We ran PBEsol, harmonic on CsRbAu2I6 (I-4m2) (element: Rb) and found that its PBEsol rms displacement of Rb along one axis at 298 K is 0.393 angstrom.